Simulation summary

crystal  space group  case  functional  remark  result
beta-Si₃N₄  -  vacancy–Ge defect pair (V_N–Ge_Si), charge -2, spin 1/2, on the N site with 3 Si at a mean 1.74 Å, about Cs symmetry, nucleus: N with 2 Si at 1.66 to 1.67 Å and 1 Ge at 2.15 Å, 2.15 Å from the atom with the most spin, mean of 2 alike  DD-PBE0 on HSE06 geometries  -  ¹⁴N Fermi contact hyperfine constant 38.4 MHz; axial part b of the ¹⁴N hyperfine interaction (A∥ = a_iso + 2b) 3.98 MHz; quadrupolar coupling constant CQ for nitrogen-14 -1.71 MHz; spin-up minus spin-down electron count in the atom's Voronoi cell 0.093 electrons
gas-phase reaction BH2(NEtMe) → BH(NEtMe) + H  -  -  a collision-limit estimate on PBE0-D3(BJ)  not checked against measurements  log₁₀ of the upper-bound high-pressure-limit rate coefficient in s⁻¹ at 200 °C -30.2; log₁₀ of the upper-bound high-pressure-limit rate coefficient in s⁻¹ at 300 °C -21.9; log₁₀ of the upper-bound high-pressure-limit rate coefficient in s⁻¹ at 400 °C -16.1
a-InGaZnO₄ at a low density of 4.75 g/cm³  -  O atom (of a hydroxyl; neighbours Zn at 2.02 Å (which has 4 O), Zn at 2.12 Å (4 O), In at 2.15 Å (5 O); H at 0.978 Å; 0.98 Å from the defect) at interstitial H (charge +1; as a hydroxyl; nearest metals Zn at 2.3 Å, Zn at 2.4 Å, In at 2.6 Å, Zn at 2.7 Å and Ga at 2.9 Å)  LAK with a full core hole on r²SCAN geometries  such values missed their lab check; a learned potential made the glass  O K-edge onset energy relative to that of the same atom in the defect-free cell 2.53 eV; ΔE_centroid (O K-edge XAS, relative to the same atom without the defect) 0.99 eV
polar orthorhombic (Pca21) HfO₂ with Y on 6.25% of the cation sites and compensating vacancies on 1.56% of the O sites  -  relaxed lattice parameters and positions (zero stress), one Hf₃₀Y₂O₆₃ SQS, no configurational averaging  DFT-HSE06  not checked against measurements  average high-frequency dielectric constant ε∞ 4.36
amorphous 10:1:1 indium-gallium-zinc oxide  -  Zn atom (neighbours O at 1.89, 1.93, 1.95 and 2.24 Å; nearest metal In at 2.99 Å), sample 2, generated by quenching, no defect introduced  HSE06 ΔSCF on r²SCAN geometries  not checked against measurements; a learned potential made the glass  ΔEB(Zn 2p) with respect to the pristine-film Zn average 0.09 eV
gaseous GaMe2(OSiMe3)⁻  -  doublet, anion of: dimethyl(trimethylsiloxo)gallium  ωB97X-D3(BJ)  -  q_Hirshfeld(Ga) 0.15 e; least positive methyl ligand charge (Hirshfeld) -0.32 e; q_max (Hirshfeld, single CH3 ligand) -0.31 e; Hirshfeld charge on the trimethylsiloxo ligand -0.53 e; spin population (Hirshfeld) of the gallium atom 0.70; Hirshfeld spin on each CH₃ ligand 0.1
clean (010) surface of orthorhombic NiSi (Pnma, b < a and b < c)  -  inhibitor layer of aniline (bound by aniline → C6H6N* + H*), 1.13 nm² of surface per supercell  optB88-vdW//r²SCAN+rVV10  r2SCAN+rVV10 missed its lab check on layers' densities and losses; the slab has a lower form  reaction energy per molecule for raising the grafting density from 0 to 0.9 nm⁻² -1.83 eV; reaction energy per molecule for raising the grafting density from 0.9 to 1.8 nm⁻² -1.64 eV; reaction energy per molecule for raising the grafting density from 1.8 to 2.7 nm⁻² -1.18 eV; reaction energy per molecule for raising the grafting density from 2.7 to 3.5 nm⁻² -0.88 eV
freestanding (10-10)-oriented film of wurtzite ZnO (P63mc, 6 cation layers thick)  -  under -2% biaxial strain, clean surfaces  one-shot HSE06 on r²SCAN+rVV10 orbitals and geometries  not checked against measurements; the k-mesh can miss a band edge  ionisation potential averaged over the two faces 6.97 eV; EA (average of both surfaces) 4.57 eV; theoretical electronic band gap (counting any surface states) 2.4 eV
WC  P-6m2  freestanding (0001) thin film (t = 4.12 nm), thickness 29 atomic layers, two W-terminated surfaces, T = 300 K, I ∥ [11-20]  RPBE on rescaled r²SCAN geometries  not checked against measurements  width-normalized ballistic conductance at ΔEF = -0.2 eV 21.0 G₀/nm; width-normalized ballistic conductance at ΔEF = -0.1 eV 18.6 G₀/nm; width-normalized ballistic conductance at ΔEF = +0.1 eV 14.2 G₀/nm; width-normalized ballistic conductance at ΔEF = +0.2 eV 12.3 G₀/nm
NiAl  Pm-3m  Mn migration by the vacancy mechanism, on Ni's site, paired with a vacancy of Ni, rich limits set by the pure elements or spontaneous vacancies, ignoring other compounds  DFT-r2SCAN  this method missed its lab check; an upper bound; diffusion in real samples may be far faster  activation energy of diffusion with equilibrium vacancies, Ni-rich 3.84 eV; activation energy of diffusion with equilibrium vacancies, Al-rich 2.78 eV
clean (0001) surface of ruthenium  -  bis(ethylcyclopentadienyl)ruthenium adsorbed on a full inhibitor layer of 1,2-ethanedithiol (bound by ethanedithiol → C2H5S2* + ½ H2; 3.2 per nm²), 1.57 nm² of surface per supercell  rev-vdW-DF2//r²SCAN+rVV10  not checked against measurements  energy change on adsorption of the intact molecule (negative if bound) -0.66 eV
α-cristobalite SiO2(101) with 4.9 single silanols per nm²  -  reaction Zr-O-H* + Hf(NMe2)4 → Zr-O-Hf(NMe2)3* + HNMe2 (next cycle's ligand exchange; following O-H* + ZrCl4 → O-ZrCl3* + HCl and then O-ZrCl3* + H2O → O-ZrCl2(OH)* + HCl and then O-ZrCl2(OH)* + H2O → O-ZrCl(OH)2* + HCl and then O-ZrCl(OH)2* + H2O → O-Zr(OH)3* + HCl; the grafted Zr is bonded to one O and one OH of the surface), 1.63 nm² cell  HSE06-D3(BJ)//r²SCAN+rVV10  r2SCAN+rVV10 missed its lab check on barriers; a lower path may exist  activation energy from the adsorbed state 0.15 eV; saddle-point energy relative to the separated reactants -1.79 eV; backward barrier from the adsorbed products 1.01 eV; Ea,overall incl. desorption (largest energy increase from any state to a later one) 1.41 eV
hydroxylated monoclinic HfO2(-111), with 2.3 terminal OH and 2.3 bridging OH per nm²  -  band of the antisymmetric C-H stretch of CH3 bonded to C (2 modes per cell) at the reacting site after the step O-H* + ZnEt2 → O-ZnEt* + C2H6, 1.3 nm² cell  rev-vdW-DF2  not checked against measurements; the product may have lower forms  IR intensity per cell with the field normal to the surface 38 km/mol
Si  -  Al on a lattice site (Al_Si), chemical potentials referenced to the elemental phases  r²SCAN with HSE06 band edges  not checked against measurements  defect formation energy E^f for a mid-gap Fermi level 0.86 eV; q minimizing the formation energy E_f(q) at EF = Eg/2 above the VBM -1 e
gaseous [CrO2Cl2]2  -  -  PBE0-D3(BJ)  -  coordination bond length Cr-O, central atom to ligand 1.537 Å; coordination bond length Cr-Cl, central atom to ligand 2.102 Å; central Cr atomic charge from intrinsic atomic orbitals 1.30 e; net Bader charge on the Cr center 2.01 e; internuclear distance between the central atoms 4.203 Å
the gas-phase abstraction PtCl2(CO)2 + SiCl3 → PtCl(CO)2 + SiCl4  -  -  transition-state theory with Eckart tunneling on ωB97M-V//ωB97X-D3(BJ)  not checked against measurements; overstated, as the saddle lies below the reactants; strong spin-orbit coupling is left out  log10 of the per-collision reaction probability at 100 °C in the high-pressure limit 0.0; log10 of the per-collision reaction probability at 200 °C in the high-pressure limit -0.1; log10 of the per-collision reaction probability at 300 °C in the high-pressure limit -0.7; log10 of the per-collision reaction probability at 400 °C in the high-pressure limit -1.4
amorphous 3:1:2 indium-gallium-zinc oxide  -  In atom (bonded to 5 O; to 6 O without the defect; 2.95 Å from the defect) at interstitial H (charge -1; as a hydroxyl; nearest metals In at 2.3 Å, In at 2.4 Å, In at 2.4 Å, In at 2.8 Å and In at 2.9 Å)  DFT-r2SCAN  not checked against measurements; a learned potential made the glass; it may ionize in a larger cell; metals trap two of the electrons, and in HSE06 such forms are almost never as stable as charge +1; without the cell's charged background, about 0.2 eV higher per unit of positive charge; with the core hole its sign may differ  initial-state chemical shift of the In 1s binding energy from its mean in the defect-free film 0.09 eV; defect-induced initial-state shift in the In 1s binding energy of the same atom 0.00 eV
Ta adatom on free-standing 1H-WS₂ monolayer with a WS_3 vacancy cut from the upper face, one W removed with three of its S neighbours  -  at the site where it settles coming from above, 77 atoms per repeat unit of the sheet  r²SCAN+rVV10  -  HOMO level, with the atom-side vacuum level as zero -5.42 eV; bottom empty electronic level, measured from the vacuum level on the side where the atom sits -5.09 eV
the gas-phase dissociative ionization e⁻ + InFBr → InBr⁺ + F + 2 e⁻  -  -  B2GP-PLYP-D3(BJ)//ωB97X-D3(BJ)  not checked against measurements  thermochemical onset at 0 K 11.89 eV
gas-phase ion-pair formation e⁻ + Mg(iPr-amd)2 → Mg(iPr-amd)⁺ + iPr-amd⁻ + e⁻  -  iPr-amd: N,N'-diisopropylacetamidinato  ωB97M-V//ωB97X-D3(BJ)  not checked against measurements  thermochemical onset at 0 K 8.33 eV
Ag in place of one Mo atom in the top plane of the stepped Mo(321) surface  -  -  RPBE on rescaled rev-vdW-DF2 geometries  the same calculation in rev-vdW-DF2 missed its lab check on pure metals  E_sub (Ag replacing Mo, solid Ag and Mo as references) -0.23 eV; segregation energy E_seg with respect to the same type of site at a depth of 4.0 Å (negative if this site is favoured) -2.15 eV
layered hexagonal GaN co-doped with 8.33 cat% Ca and 4.17 cat% Ta, held flat  -  relaxed lattice parameters and positions (zero stress), one Ga₄₂Ca₄Ta₂N₄₈ SQS, no configurational averaging  r²SCAN+rVV10  not checked against measurements  relative energy with respect to the wurtzite phase 374.5 meV per formula unit
RuAl  Pm-3m  Fe diffusion via vacancies, substitutional on the Al site, paired with V_Al  RPBE on r²SCAN geometries  not checked against measurements; activation energies built on it missed their lab check  migration barrier in all three dimensions 3.56 eV; E_saddle,max (solute hops) − E_min (solute–vacancy pair) 3.56 eV
polar orthorhombic (Pca21) Hf₀.₅Zr₀.₅O₂ with Mg on 3.12% of the cation sites and compensating vacancies on 1.56% of the O sites  -  relaxed lattice parameters and positions (zero stress), one Zr₁₆Hf₁₅MgO₆₃ SQS, no configurational averaging  DFT-HSE06  not checked against measurements  lattice parameter a 5.248 Å; b lattice parameter 5.045 Å; c-axis lattice constant 5.082 Å